GaN(10-10) with 1 ML of NH$_2$ on Ga and 1 ML of H on N (1 ML = one per top-layer atom of that element), O atom (in C5H7O2, which has no bond to the surface; bonded to C; accepting 3 H bonds from N; one of 2 alike) of reacted acetylacetone (enol) (split into C5H7O2 (with no bond to the surface) and H (on N)), coverage 1.01 per nm² | HSE06 ΔSCF on r2SCAN+rVV10 geometries (remark: not checked against measurements; other products may be lower) | core-level O 1s binding-energy shift (relative to O bonded to C in gaseous Hacac) -2.31 eV
bare Ru(0001), gain peak (mostly the symmetric C-H stretch of CH2 bonded to C and Zn) in the infrared difference spectrum (after less before, reacting groups only, field normal to the surface, 20 cm-1 line width) of the step ZnEt2 → ZnEt* + Et*, 1.0 nm² cell | r2SCAN+rVV10 (remark: not checked against measurements; the product may have lower forms) | infrared intensity gained (per cell, as that of one line of the same height) 8.9 km/mol
NiSi in Pnma, Br at a vacancy trap on the Ni sublattice, Br next to 5 Ni and 3 Si, one Si atom moved from its own site to a site of Ni | r2SCAN | shortest Br-Ni distance 2.32 Å | shortest Br-Si distance 2.76 Å | distance of Br from the nearest ideal Si site (a vacated one) 0.21 Å
amorphous Ga-Zn oxide (Ga:Zn = 2:1), H atom (neighbours Ga at 1.62 Å (which has 4 O), Zn at 1.93 Å (4 O); nearest O at 2.43 and 2.44 Å) at an O vacancy holding two H (charge 0; as two H on metals; the missing O was bonded to 2 Ga and 2 Zn; nearest metals Ga at 2.2 Å, Ga at 2.4 Å, Zn at 2.5 Å, Zn at 2.6 Å and Ga at 3.6 Å) | r2SCAN (remark: such values missed their lab check, which had only other elements; a learned potential made the glass) | quadrupole coupling C_Q of ²H 0.067 MHz | field-gradient asymmetry η 0.23
Hhfac adsorbed on Rh(100), Hhfac: hexafluoroacetylacetone (enol) | rev-vdW-DF2 | zero-point energy change on adsorption -0.04 eV | net Bader charge on the adsorbate -0.78 e | work function change on adsorption (one adsorbate per 1.82 nm²) 0.15 eV | highest harmonic wavenumber of the adsorbate 3085 cm-1
the gas-phase dissociation Co(CO)2(NO)(SMe2) → Co(CO)(NO)(SMe2) + CO | PBE0-D3(BJ)//ωB97X-D3(BJ) (remark: not checked against measurements) | bond dissociation energy at 0 K 1.35 eV
amorphous In-Zn-O with In:Zn = 5:1, O atom (bonded to 3 In at 2.05 to 2.20 Å), defect-free, quenched sample 5 | LAK on r2SCAN geometries (remark: such values missed their lab check; a learned potential made the glass) | quadrupole coupling C_Q of ¹⁷O 4.33 MHz
gaseous WF4, name: tungsten tetrafluoride | binary-encounter-Bethe (BEB) theory on G0W0 levels//ωB97X-D3(BJ) (remark: not checked against measurements) | peak total electron-impact ionization cross section 9.02 Å² | electron energy at the peak of the ionization cross section 107 eV
dissociation of adsorbed SiH$_3$Cl into adsorbed SiH$_3$ and Cl on the Br-covered, Si-terminated Mo$_3$Si(110) surface (7.4 Br nm⁻²), 1.35 nm² cell | optB88-vdW//rev-vdW-DF2 (remark: not checked against measurements; the layer rearranges into a higher form than its reference, and a lower one may exist; an adsorbed state may be short-lived) | reaction energy (each species adsorbed separately) 1.36 eV
4H-SiC in P6$_3$mc, H$_\text{C}$, 4H polytype, quasi-cubic (k) C site, charge -1, H relaxed off the site, no free-carrier scattering, 1e20 defects/cm³ | HSE06 (partly with r2SCAN force constants) + T-matrix and Boltzmann transport (remark: the same calculation in r2SCAN missed its lab check on dopants that give free carriers; the defect's scattering is probably a little low; from a small supercell, whose images affect the defect strongly; rough, as an atom is too loosely held to be harmonic) | mean phonon-defect scattering rate (2 THz) 63 ns⁻¹ | mean phonon-defect scattering rate (3 THz) 300 ns⁻¹ | mean phonon-defect scattering rate (4 THz) 87 ns⁻¹ | mean phonon-defect scattering rate (6 THz) 160 ns⁻¹ | mean phonon-defect scattering rate (8 THz) 130 ns⁻¹ | mean phonon-defect scattering rate (12 THz) 140 ns⁻¹
theta-Al$_2$O$_3$ in C2/m, nearest-neighbor Si$_\text{Al}$–Si$_\text{Al}$ pair, charge +1, spin 1/2, on the Al site with 4 O at a mean 1.77 Å and the Al site with 4 O at a mean 1.77 Å, about Cs symmetry | r2SCAN on HSE06 geometries (remark: this charge is never the stable one) | net spin on all the Al atoms 0.05 electrons | net spin on all the O atoms 0.42 electrons | net spin on all the Si atoms 0.53 electrons
Al$_{0.25}$Ga$_{0.75}$N/GaN(0001) with the Al$_{0.25}$Ga$_{0.75}$N coherently strained to the substrate, Ga atom (bonded to 3 N at 1.86 to 1.87 Å; 2.4 Å from the defect's centre; 6.0 Å into the GaN from the interface at the Ga face (0001) of GaN) at an N vacancy (charge +3; 6.2 Å into the GaN from the interface at the N face (000-1) of GaN) in a stack | HSE06 (remark: one small model of the interface; the alloy is an ordered stand-in) | intrinsic-atomic-orbital (IAO) charge of Ga (ground state) 0.88 e
Mn at the Σ7 (321) symmetric tilt boundary with a [-111] tilt axis in fcc copper, substituting for Cu, 1.05 solute atoms per nm² | LDA | magnetic moment of the Mn solute 3.69 μB
Ga dangling bond (backed by three N) with added OH near the interface of SiO2 on GaN(1-100), 0.6 Å into the GaN from interface 1 | HSE06 (remark: one site in one model; the passivant also bonds to other atoms; its depth differs with its charge) | net spin moment (charge state 0) 0.00 μB
diffusion of the O interstitial or interstitialcy along the Σ13 (31-40) twin boundary in WC-type TaN | r2SCAN (remark: not checked against measurements) | segregation energy from the same defect in bulk TaN (negative if bound) -3.70 eV
bare monoclinic HfO2(-111), surface O atom (bonded to 2 Hf, and to B of the adsorbate; level with the adsorbate-free surface's top heavy atom) beside intact adsorbed BF3, coverage 0.76 per nm² | r2SCAN on r2SCAN+rVV10 geometries | Bader charge of O (ground state) -1.46 e | Bader charge of O (with the core hole, counting its charge) -0.85 e
amorphous HfO2 on amorphous InGa3Zn2O8, Hf atom (bonded to 5 O at 2.04 to 2.40 Å and 1 N at 2.04 Å; bonded to the added N; 2.4 Å into the amorphous HfO2 from the interface) at an O vacancy with added N (charge -1; 1.0 Å into the amorphous HfO2 from the interface) in a stack | HSE06 ΔSCF (remark: atoms' shifts narrowly missed their lab check; one small model of the interface; the frozen core made Hf's shifts 21% too large in test molecules) | core-level Hf 4f binding-energy shift (relative to the same atom without the defect) -0.80 eV
V_Si near the Si$_4$O$_5$N$_2$/Si(001) interface, 0.6 Å into the Si from interface 2, at a site bonded to 2 O + 2 Si | HISS (remark: one site in one model; a nearby site is lower; a lower state of another sort isn't counted; the defect moves or rebonds away from this site; includes a wider rearrangement of the stack; the carrier is trapped on other atoms nearby; its rebonding leaves an atom further out short of a bond; the same calculation in HSE06 missed its lab check) | effective correlation energy U (charge 0) 1.45 eV
reaction Si2H6* → 2 SiH3* on Co/Si-terminated CoSi(100) precovered with 1.3 iPr-amd per nm², 1.56 nm² cell, iPr-amd: N,N'-diisopropylacetamidinate | rev-vdW-DF2 (remark: this method missed its lab check on clean surfaces' barriers; the barrier may be too high, as the path starts above the reactants' lowest state) | reverse activation barrier from the separately adsorbed products 1.77 eV | energy of the transition state relative to the gas-phase reactant -1.06 eV
ZrC in Fm-3m, Rh migration by the interstitial mechanism | PBEsol on r2SCAN geometries (remark: not checked against measurements) | migration barrier (in all three dimensions) 1.60 eV | solution energy at the highest saddle (against bulk Rh) 7.85 eV | energy of the true interstitial above the lowest form, where it takes a host atom's site 1.08 eV | migration barrier as a true interstitial, never resting on a host atom's site 0.53 eV
dissociation step *Hf(NH)F → *HfF + *NH on the (100) facet of HfN terminated by both Hf and N | harmonic transition-state theory on optB88-vdW//rev-vdW-DF2 (remark: the same calculation in rev-vdW-DF2 missed its lab check on barriers; the saddle has no imaginary mode on a rigid slab) | log10 of the forward rate constant in s⁻¹ (200 °C) -14.4 | log10 of the forward rate constant in s⁻¹ (300 °C) -9.5 | log10 of the forward rate constant in s⁻¹ (400 °C) -6.2 | log10 of the backward rate constant in s⁻¹ (300 °C, per site at unit coverages) 9.3
OH-terminated m-ZrO$_2$(-111) (4.5 bridging OH nm⁻²), surface Zr atom (bonded to 7 O and H; 1.7 Å below the adsorbate-free surface's top heavy atom) beside intact adsorbed trisilylamine, coverage 0.75 per nm² | PBEsol ΔSCF on r2SCAN+rVV10 geometries (remark: its lab check passed, but had no case like this; its calibration, in a metal, may not carry over; less sure for a transition metal in a compound) | core-level Zr 3d5/2 binding energy (from the vacuum level of the adsorbate-free surface, calibrated to one measured line) 185.87 eV
clean (100) facet of TiN, ordered monolayer of the alkyne C8H6 (R-C≡CH → RCC* + ½ H2, R = phenyl), 3.2 molecules per nm², 2 per cell | rev-vdW-DF2 (remark: this kind of calculation missed its lab check) | monolayer thickness (from the uncoated surface's top atom to the molecules', not counting H) 5.5 Å
ordered Hf$_{0.5}$Zr$_{0.5}$O$_2$ in Pc, nearest-neighbor Ta$_\text{Hf}$–C$_\text{O}$ pair, an ordered alloy, in its lowest form at each charge | HSE06 (remark: not checked against measurements) | relaxation volume (charge -3, Fermi level at the valence band top) 10.0 Å³ | relaxation volume (charge -3, Fermi level at the conduction band bottom) 4.8 Å³ | slope of the formation energy with tensile biaxial strain in the (001) plane (charge -3, Fermi level at the valence band top) -120 meV/% | slope of the formation energy with tensile strain under uniaxial stress along [100] (charge -3, Fermi level at the valence band top) 8 meV/%
low-density amorphous structure of InGaZnO$_4$ at 5.53 grams per cubic centimetre, In atom (bonded to 5 O; to 4 O without the defect; 2.72 Å from the defect) at an O vacancy with one H 2.5 Å away (charge -1; as H on metal; the missing O was bonded to 4 In; the metals nearest to the vacant site are In at 1.9 Å, In at 2.0 Å, In at 2.5 Å, In at 2.7 Å and Ga at 3.6 Å) | r2SCAN (remark: not checked against measurements; a learned potential made the glass; metals trap two of the electrons, and in HSE06 such forms are almost never as stable as charge +1; includes a lasting rearrangement of the glass; without the cell's charged background, about 0.2 eV higher per unit of positive charge; with the core hole its sign may differ) | initial-state In 1s binding-energy shift (relative to its element's mean in the defect-free film) -0.61 eV | initial-state In 1s binding-energy shift (relative to the same atom without the defect) -0.35 eV
entrance-channel complex of the gas-phase InCl$_3$ + CH$_3$CH$_2$OH → In(CH$_3$CH$_2$O)Cl$_2$ + HCl protolysis, singlet | PBE0-D3(BJ)//ωB97X-D3(BJ) (remark: not checked against measurements) | enthalpy at 298 K relative to the separated reactants -93.3 kJ/mol
rutile TiO$_2$ in P4$_2$/mnm, Mn$_\text{Ti}$, charge 0, spin 3/2, about D2h symmetry, nucleus: O with 1 Mn at 1.90 Å and 2 Ti at 1.93 to 2.00 Å, 1.9 Å from the atom with the most spin, mean of 4 alike | DD-PBE0 on HSE06 geometries | isotropic ¹⁷O hyperfine coupling a 0.16 MHz | axial ¹⁷O hyperfine coupling b (A∥ = a + 2b) 3.09 MHz | quadrupole coupling eQVzz/h of ¹⁷O -3.84 MHz | net spin on the atom (in its Voronoi cell) 0.022 electrons
heavily beryllium-doped silicon (Fd-3m, 3.12% of sites substituted, 1.5×10²¹ cm⁻³), periodic array of neutral dopants, at the undoped r2SCAN lattice, no spin-orbit coupling | TASK on r2SCAN geometries (remark: the same calculation in HSE06 missed its lab check) | optical effective mass (undoped host with as many holes in rigid bands) 0.402 m_e | unscreened plasma energy (undoped host with as many holes in rigid bands) 3.26 eV
unpassivated germanium (100) in the p(2×2) tilted-dimer structure, surface Ge atom (bonded to 3 Ge, and to S of the adsorbate; 0.7 Å below the adsorbate-free surface's top heavy atom) beside intact adsorbed MeSH, coverage 0.78 per nm² | HSE06 ΔSCF on r2SCAN+rVV10 geometries (remark: its lab check passed, but had no case like this; a 3p hole stands in for the 3d one) | core-level Ge 3d5/2 binding energy (from the vacuum level of the adsorbate-free surface, calibrated to one measured line) 34.19 eV | core-level Ge 3d5/2 binding-energy shift (relative to the substrate's own line) 0.36 eV
Pd substituting for one Co atom in the outermost layer of the ferromagnetic Co(0001) surface | RPBE on rescaled rev-vdW-DF2 geometries (remark: the same calculation in rev-vdW-DF2 missed its lab check on pure metals) | substitution energy (Pd taken from solid Pd, Co returned to ferromagnetic solid Co) -0.30 eV | segregation energy (from the like site 4.0 Å deep, negative if this site is favored) -0.63 eV
amorphous In-Ga-O with In:Ga = 1:2, O atom (neighbours Ga at 1.85 Å (which has 5 O), Ga at 1.85 Å (4 O), Ga at 1.98 Å (5 O)), defect-free, quenched sample 2, 1 eV broadening, energy scale calibrated to ZnO's measured peak | LAK with a full core hole on r2SCAN geometries (remark: such values missed their lab check; a learned potential made the glass) | onset of the O K-edge absorption (where the cross-section reaches 0.25 Mb) 532.80 eV | centroid of the O K-edge absorption (over 528 to 548 eV) 538.69 eV | peak energy of the O K-edge absorption (1st of 4 peaks) 535.0 eV | peak energy of the O K-edge absorption (2nd of 4 peaks) 536.8 eV | peak energy of the O K-edge absorption (3rd of 4 peaks) 540.5 eV | peak energy of the O K-edge absorption (4th of 4 peaks) 546.2 eV
additional germanium atom in an amorphous SiBCN matrix containing 8% hydrogen, charge 0, mean over cells' lowest sites | r2SCAN (remark: not checked against measurements; the glass is a bond-switching model; the guest binds to a flaw of the glass in some cells; the glass settled further in some cells) | solution energy (against bulk Ge) -0.29 eV | solution energy (against a free Ge atom) -4.17 eV